corundum (aluminum oxide), Ru_Al defect, charge 0, spin 1/2, about C3 symmetry, nucleus: Al with 6 O at 1.84 to 2.02 Å, 2.67 Å from the atom with the most spin by HSE06 → ²⁷Al C_Q 4.12 MHz, quadrupolar asymmetry parameter η_Q 0.00, ∫(ρ↑ − ρ↓) dV over the atom's Voronoi cell 0.002 electrons, atomic p spin population ρ_p (PAW sphere) -0.001 electrons
wurtzite aluminum nitride (space group P63mc), C_N-C_N pair, charge +3, spin 1/2, about Cs symmetry, nucleus: Al with 3 N at 1.85 to 1.86 Å and 2 C at 2.05 to 2.30 Å, 2.05 Å from the atom with the most spin by PBEsol on HSE06 geometries → ²⁷Al C_Q 12.2 MHz, ∫(ρ↑ − ρ↓) dV over the atom's Voronoi cell 0.068 electrons